{"compound": "O vacancy decorated with NH near the interface of amorphous Al2O3 on amorphous InGaZnO4", "system": "depth in a-Al2O3 = 0.4 Å, relative to interface 2", "method": "r²SCAN", "remark": "one site in one model; shallow levels aren't counted; the passivant doesn't stay bonded at the defect; a charge that is stable in HSE06 wasn't tried in r2SCAN", "thermodynamically stable charge state with E_F at the valence band maximum of amorphous InGaZnO4 [e]": 1, "thermodynamically stable charge state for E_F at the a-InGaZnO4 CBM [e]": 0.00}
{"compound": "O interstitial near the amorphous SiO2/amorphous InGaZnO4 interface", "system": "0.4 Å into the amorphous InGaZnO4 from interface 2, bonded to 1 O + 1 Si at charge +1, bonded to 1 Si + 1 Zn at charge -2", "method": "HSE", "remark": "one site in one model; shallow levels aren't counted; the defect moves or rebonds away from this site", "thermodynamically stable charge state with E_F at the valence band maximum of amorphous InGaZnO4 [e]": 1, "thermodynamically stable charge state for E_F at the a-InGaZnO4 CBM [e]": -2}